Task: estimate the r2SCAN meta-GGA result for a Ga atom (with a share of the trapped electrons; neighbours O at 1.88, 1.89 and 1.90 Å; nearest metal Ga at 2.60 Å; 1.56 Å from the defect) at an O vacancy (charge 0; the missing O was bonded to 2 Ga and 1 Zn; nearest metals Ga at 1.6 Å, Ga at 1.6 Å, Zn at 2.0 Å, Zn at 3.8 Å and In at 3.8 Å) in amorphous InGaZnO4 (remark: a learned potential made the glass).
Answer: ns(defect) − ns(no defect) within the same atom's sphere 0.06